amorphous-phase InGaZnO4, O atom (bonded to 1 In and 2 Ga at 1.86 to 2.16 Å), defect-free, melt-quenched sample 3 by r2SCAN meta-GGA (remark: such values missed their lab check; a learned potential made the glass) → quadrupole coupling C_Q of ¹⁷O 5.50 MHz, field-gradient asymmetry η 0.50